Computed values

Within r²SCAN, Sm(SeO3)Cl (space group Pnma) is found to have an O 2p orbital occupancy per atom of 4.8 and an O 2p-band center vs. VBM (occupied states) of -2.30 eV. Within r²SCAN, In<sub>3</sub>Lu (space group Pm-3m) is found to have an In 5p orbital occupancy per atom of 2.0 and a centre of gravity of the occupied In 5p states with respect to the Fermi energy of -3.38 eV. Within r²SCAN, Hf2TiN2 (space group Pnma) is found to have a Hf 5d orbital occupancy per atom of 2.6, a centre of gravity of the occupied Hf 5d states with respect to the Fermi energy of -3.22 eV, a Ti 3d orbital occupancy per atom of 2.7, a centre of gravity of the occupied Ti 3d states with respect to the Fermi energy of -2.47 eV, a N 2p orbital occupancy per atom of 4.1 and a centre of gravity of the occupied N 2p states with respect to the Fermi energy of -5.46 eV. Within r²SCAN, TaLaO<sub>4</sub> (space group Pbca) is found to have an O 2p orbital occupancy per atom of 4.9 and an O 2p-band center vs. VBM (occupied states) of -2.12 eV. Na<sub>3</sub>AlH<sub>2</sub>P<sub>2</sub>O<sub>9</sub> (space group C2/m) was studied in r²SCAN, where its Al 3p orbital occupancy per atom equals 0.7, its Al 3p-band center vs. VBM (occupied states) equals -5.30 eV, its H 1s orbital occupancy per atom equals 0.3, its H 1s-band center vs. VBM (occupied states) equals -7.19 eV, its P 3p orbital occupancy per atom equals 1.1 and its P 3p-band center vs. VBM (occupied states) equals -5.15 eV. Within r²SCAN, Sc3Ni4Sn2 (space group P-3m1) is found to have a Sn 5p orbital occupancy per atom of 3.3 and a centre of gravity of the occupied Sn 5p states with respect to the Fermi energy of -3.50 eV. Pt<sub>2</sub>YCe (space group Amm2) was studied in r²SCAN, where its Ce 5d orbital occupancy per atom equals 2.3, its centre of gravity of the occupied Ce 5d states with respect to the Fermi energy equals -2.85 eV, its Ce 4f orbital occupancy per atom equals 1.1, its centre of gravity of the occupied Ce 4f states with respect to the Fermi energy equals -0.59 eV, its Y 4d orbital occupancy per atom equals 1.9 and its centre of gravity of the occupied Y 4d states with respect to the Fermi energy equals -2.57 eV. Within r²SCAN, BaSeO<sub>4</sub> (space group Pnma) is found to have a Ba 5p orbital occupancy per atom of 6.0, a Ba 5p-band center vs. VBM (occupied states) of -9.76 eV, a Se 4p orbital occupancy per atom of 1.4, a Se 4p-band center vs. VBM (occupied states) of -4.84 eV, an O 2p orbital occupancy per atom of 5.0 and an O 2p-band center vs. VBM (occupied states) of -1.81 eV. AlRh<sub>3</sub>Sc<sub>4</sub> (space group P4/mmm) was studied in r²SCAN, where its Sc 3d orbital occupancy per atom equals 1.8, its centre of gravity of the occupied Sc 3d states with respect to the Fermi energy equals -2.39 eV, its Rh 4d orbital occupancy per atom equals 8.4, its centre of gravity of the occupied Rh 4d states with respect to the Fermi energy equals -2.84 eV, its Al 3p orbital occupancy per atom equals 2.6 and its centre of gravity of the occupied Al 3p states with respect to the Fermi energy equals -2.50 eV. Within r²SCAN, AgZr<sub>5</sub>Sb<sub>3</sub> (space group P6<sub>3</sub>/mcm) is found to have a Sb 5p orbital occupancy per atom of 3.6 and a centre of gravity of the occupied Sb 5p states with respect to the Fermi energy of -3.70 eV. Within r²SCAN, InCo<sub>4</sub>Y<sub>2</sub>Ge<sub>3</sub> (space group P-4m2) is found to have an Y 4d orbital occupancy per atom of 2.1, a centre of gravity of the occupied Y 4d states with respect to the Fermi energy of -2.56 eV, a Co 3d orbital occupancy per atom of 7.9, a centre of gravity of the occupied Co 3d states with respect to the Fermi energy of -1.83 eV, an In 5s orbital occupancy per atom of 1.1 and a centre of gravity of the occupied In 5s states with respect to the Fermi energy of -6.33 eV. Zn<sub>9</sub>Cu<sub>2</sub>Mg (space group P6/mmm) was studied in r²SCAN, where its Cu 3d orbital occupancy per atom equals 9.8, its centre of gravity of the occupied Cu 3d states with respect to the Fermi energy equals -3.50 eV, its Zn 3d orbital occupancy per atom equals 10 and its centre of gravity of the occupied Zn 3d states with respect to the Fermi energy equals -7.75 eV. Within r²SCAN, SrCaYBiO6 (space group P-1) is found to have an Y 4d orbital occupancy per atom of 1.3, an Y 4d-band center vs. VBM (occupied states) of -1.93 eV, a Bi 6s orbital occupancy per atom of 1.0, a Bi 6s-band center vs. VBM (occupied states) of -8.01 eV, a Bi 6p orbital occupancy per atom of 1.1 and a Bi 6p-band center vs. VBM (occupied states) of -3.40 eV. Cu<sub>3</sub>Mg<sub>9</sub>Y (space group C2/m) was studied in r²SCAN, where its Y 4d orbital occupancy per atom equals 2.8, its centre of gravity of the occupied Y 4d states with respect to the Fermi energy equals -1.26 eV, its Cu 3d orbital occupancy per atom equals 9.8 and its centre of gravity of the occupied Cu 3d states with respect to the Fermi energy equals -3.04 eV. Within r²SCAN, Ni<sub>6</sub>MnZr (space group P4/mmm) is found to have a Zr 4d orbital occupancy per atom of 3.3, a centre of gravity of the occupied Zr 4d states with respect to the Fermi energy of -3.14 eV, a Mn 3d orbital occupancy per atom of 5.7, a centre of gravity of the occupied Mn 3d states with respect to the Fermi energy of -2.67 eV, a Ni 3d orbital occupancy per atom of 8.8 and a centre of gravity of the occupied Ni 3d states with respect to the Fermi energy of -2.09 eV. Within r2SCAN+rVV10, SnBa<sub>2</sub>GeSe<sub>5</sub> (space group Cmc2<sub>1</sub>) is found to have a Ba 5p orbital occupancy per atom of 6.0, a centre of gravity of the occupied Ba 5p states with respect to the Fermi energy of -12.93 eV, a Sn 5s orbital occupancy per atom of 1.8, a centre of gravity of the occupied Sn 5s states with respect to the Fermi energy of -5.71 eV, a Sn 5p orbital occupancy per atom of 1.8 and a Ge 4s orbital occupancy per atom of 1.4. Within r²SCAN, IrW<sub>5</sub>Ta<sub>6</sub> (space group Immm) is found to have a Ta 5d orbital occupancy per atom of 4.0, a centre of gravity of the occupied Ta 5d states with respect to the Fermi energy of -2.51 eV, a W 5d orbital occupancy per atom of 5.0, a centre of gravity of the occupied W 5d states with respect to the Fermi energy of -2.22 eV, an Ir 5d orbital occupancy per atom of 7.8 and a centre of gravity of the occupied Ir 5d states with respect to the Fermi energy of -3.82 eV. Na<sub>2</sub>S<sub>5</sub> (space group Pnma) was studied in r²SCAN, where its S 3p orbital occupancy per atom equals 4.3 and its S 3p-band center vs. VBM (occupied states) equals -3.26 eV. La3Ru2In3 (space group C2/m) was studied in r²SCAN, where its La 5d orbital occupancy per atom equals 2.2, its centre of gravity of the occupied La 5d states with respect to the Fermi energy equals -2.06 eV, its La 4f orbital occupancy per atom equals 0.2, its centre of gravity of the occupied La 4f states with respect to the Fermi energy equals -1.32 eV, its Ru 4d orbital occupancy per atom equals 7.4 and its centre of gravity of the occupied Ru 4d states with respect to the Fermi energy equals -1.97 eV. Within r2SCAN+U, TiCaRbF<sub>6</sub> (space group Imma) is found to have a Rb 4p orbital occupancy per atom of 6.0, a Rb 4p-band center vs. VBM (occupied states) of -10.46 eV, a Ti 3d orbital occupancy per atom of 2.0, a Ti 3d-band center vs. VBM (occupied states) of -3.56 eV, a F 2p orbital occupancy per atom of 5.7 and a F 2p-band center vs. VBM (occupied states) of -5.26 eV. Within r2SCAN+rVV10, HfPuCl<sub>6</sub> (space group C2/m) is found to have a Pu 6d orbital occupancy per atom of 1.1, a centre of gravity of the occupied Pu 6d states with respect to the Fermi energy of -5.93 eV, a Pu 5f orbital occupancy per atom of 5.7, a centre of gravity of the occupied Pu 5f states with respect to the Fermi energy of -0.81 eV, a Hf 5d orbital occupancy per atom of 2.1 and a centre of gravity of the occupied Hf 5d states with respect to the Fermi energy of -5.79 eV. Nb<sub>4</sub>FeMnO<sub>12</sub> (space group P2<sub>1</sub>) was studied in r2SCAN+U, where its O 2p orbital occupancy per atom equals 4.9 and its O 2p-band center vs. VBM (occupied states) equals -4.17 eV. Co<sub>2</sub>N (space group Pbcn) was studied in r²SCAN, where its Co 3d orbital occupancy per atom equals 7.7, its centre of gravity of the occupied Co 3d states with respect to the Fermi energy equals -2.28 eV, its N 2p orbital occupancy per atom equals 4.2 and its centre of gravity of the occupied N 2p states with respect to the Fermi energy equals -7.17 eV. Within r²SCAN, Rh<sub>5</sub>MnMg<sub>4</sub> (space group P4/mmm) is found to have a Mn 3d orbital occupancy per atom of 5.5, a centre of gravity of the occupied Mn 3d states with respect to the Fermi energy of -2.71 eV, a Rh 4d orbital occupancy per atom of 8.8 and a centre of gravity of the occupied Rh 4d states with respect to the Fermi energy of -1.93 eV. C10H12N8S2Zn (space group C2/c) was studied in r2SCAN+rVV10, where its Zn 3d orbital occupancy per atom equals 9.9, its Zn 3d-band center vs. VBM (occupied states) equals -5.12 eV, its C 2p orbital occupancy per atom equals 2.6, its C 2p-band center vs. VBM (occupied states) equals -5.03 eV, its N 2p orbital occupancy per atom equals 3.5 and its N 2p-band center vs. VBM (occupied states) equals -4.48 eV. Within r2SCAN+U, FeRaLiF<sub>6</sub> (space group P312) is found to have a Fe 3d orbital occupancy per atom of 5.5, a Fe 3d-band center vs. VBM (occupied states) of -4.93 eV, a F 2p orbital occupancy per atom of 5.8 and a F 2p-band center vs. VBM (occupied states) of -1.99 eV. Within r²SCAN, SnGeSi<sub>2</sub> (space group I-42d) is found to have a Ge 4p orbital occupancy per atom of 2.8, a Ge 4p-band center vs. VBM (occupied states) of -3.91 eV, a Si 3p orbital occupancy per atom of 2.8 and a Si 3p-band center vs. VBM (occupied states) of -3.47 eV. Within r2SCAN+rVV10, C<sub>14</sub>H<sub>8</sub>N<sub>2</sub> (space group P2<sub>1</sub>/c) is found to have a C 2p orbital occupancy per atom of 2.7, a C 2p-band center vs. VBM (occupied states) of -5.24 eV, a H 1s orbital occupancy per atom of 0.7, a H 1s-band center vs. VBM (occupied states) of -6.22 eV, a N 2p orbital occupancy per atom of 3.6 and a N 2p-band center vs. VBM (occupied states) of -3.73 eV. Ba2NiZrS5 (space group Cmc21) was studied in r2SCAN+rVV10, where its Ba 5p orbital occupancy per atom equals 6.0, its Ba 5p-band center vs. VBM (occupied states) equals -12.58 eV, its Ni 3d orbital occupancy per atom equals 8.4, its Ni 3d-band center vs. VBM (occupied states) equals -2.87 eV, its Zr 4d orbital occupancy per atom equals 2.6 and its S 3p orbital occupancy per atom equals 5.0. C<sub>3</sub>H<sub>18</sub>N<sub>9</sub>O<sub>8</sub>Ta (space group Pc) was studied in r2SCAN+rVV10, where its N 2p orbital occupancy per atom equals 4.2, its N 2p-band center vs. VBM (occupied states) equals -5.52 eV, its H 1s orbital occupancy per atom equals 0.5 and its H 1s-band center vs. VBM (occupied states) equals -7.97 eV. Within r2SCAN+rVV10, C4H12O14P2Zn (space group P-1) is found to have a P 3p orbital occupancy per atom of 1.1, a P 3p-band center vs. VBM (occupied states) of -5.04 eV, an O 2p orbital occupancy per atom of 4.9 and an O 2p-band center vs. VBM (occupied states) of -3.35 eV. Within r²SCAN, SrCu2GaSi (space group Imm2) is found to have a Si 3p orbital occupancy per atom of 3.4 and a centre of gravity of the occupied Si 3p states with respect to the Fermi energy of -2.98 eV.